## Rb2SrMgBi2 in Pmc2_1
r2SCAN+rVV10 results
magnetic moment: 0.00 μB/atom

## CsTlCr2Cl6 in Cc
r2SCAN+U+rVV10 results
energy relative to competing phases: 7 meV/atom

## B2 PdAl in Pm-3m
r2SCAN results
formation energy: -0.89 eV/atom
experimental value: PdAl (phase not stated): formation enthalpy = -185 kJ/mol

## bismuth tellurochloride in P6_3mc
r2SCAN with spin-orbit coupling results
αR (CBM, r2SCAN): 1.74 eV Å
single-axis share of the spin texture at the conduction band minimum in r²SCAN: 50 %
overall uniaxial spin fraction at the conduction band minimum in r²SCAN: 50 %
valley splitting energy at the top of the valence band with the r2SCAN meta-GGA: 0.000 meV

## TiSCl in P1
r2SCAN+U+rVV10 results
magnetic moment: 0.00 μB/atom

## La3Ag3Sb4 in I-43d
HSE06 results
calculated minimum direct band gap: 0.93 eV

## PbThF6 in Pmma
r2SCAN+rVV10 results
hydrolysis reaction energy ΔE for HF generation: 1.04 eV per H₂O

## Be28Al3C14N3 in Imm2
r2SCAN results
mass density: 2.60 g/cm^3
energy relative to competing phases: 32 meV/atom
cohesive energy Ec: 5.38 eV/atom